At the r²SCAN + Landauer transport level, the hcp Ru(0001) / AlAu2-terminated P21/m AuAl(101) junction (bottom-to-top order, 10:2 surface-cell match, maximum strain 2.7%, 8° twist between close-packed rows of successive crystals) (remark: this method missed its lab check on sharp joins of pure metals; an idealized interface; may not be converged) shows an areal resistance of 2.25 fΩ m², a mean electron reflectivity seen from the lower Ru of 82.5 %, a R̄ for electrons incident from the upper AuAl of 50.0 % and a Landauer conductance per unit cross-sectional area of 0.2944 ×10¹⁵ S/m².
According to LAK + Landauer transport, the Σ27 (115)[1-10] symmetric tilt grain boundary in fcc Ir (remark: the same calculation in r2SCAN missed its lab check) has an areal resistance of 0.628 fΩ m², an average electron reflection coefficient of 55.8 % and a Landauer conductance per unit cross-sectional area of 0.8890 ×10¹⁵ S/m².
According to LAK + Landauer transport, the (30-31) twinning boundary in the WC-type phase of TaN (remark: the same calculation in r2SCAN missed its lab check on pure metals' clean boundaries; sensitive to the cell, as the crystal has few channels) has an areal resistance of 91.4 fΩ m², an average electron reflection coefficient of 72.1 % and a Landauer conductance per unit cross-sectional area of 0.007883 ×10¹⁵ S/m².
At the r²SCAN + Landauer transport level, the W-rich antiphase boundary on (0 0 1) with displacement vector 1/3[0 0 -1] in C11b WSi2 (remark: this method missed its lab check on pure metals' clean boundaries; sensitive to the cell, as the crystal has few channels) shows an areal resistance of 13.7 fΩ m², an average electron reflection coefficient of 65.1 % and a Landauer conductance per unit cross-sectional area of 0.04749 ×10¹⁵ S/m².